First-principles data

compound	space group	functional	remark	energy of formation [eV per atom]
ordered WGe₀.₅Si₁.₅	Cmmm	GGA-PBEsol	-	-0.3
Nb2WMo3	Cmm2	SevenNet-l3i5 (machine-learned potential)	-	-0.1
GaScO₃	P3m1	PBE+D3(BJ)	-	-2.7
MoCrBi₄	C2	DFT-LDA	doubtful: it includes the strain energy of another functional's geometry	0.5